Within r2SCAN meta-GGA, monoclinic AgMgCa3 (space group P2_1/m, No. 11) is found to have a formation energy from the elements of -0.11 eV atom⁻¹.

tetragonal AuLa5 (space group P4/mmm, No. 123) was studied in r2SCAN meta-GGA, where its formation energy from the elements equals -0.30 eV atom⁻¹.

tetragonal IrFe2Hf3 (space group P4/mmm, No. 123) was studied in r2SCAN meta-GGA, where its formation energy from the elements equals -0.45 eV atom⁻¹.

Within r2SCAN meta-GGA, monoclinic AlInBa (space group C2/m, No. 12) is found to have a formation energy from the elements of -0.47 eV atom⁻¹.